DFT results

Mg3MoN4 (magnesium molybdenum nitride) (space group Pmn2_1) by DFT-r2SCAN -> crystal density 3.66 g/cm³, decomposition energy ΔEd (compound minus competing phases) -79 meV/atom, cohesive energy 4.74 eV atom⁻¹
Rb12Zn17GeS24 (space group P1), no spin by DFT-r2SCAN -> crystal density 3.77 g/cm³, cohesive energy 3.12 eV atom⁻¹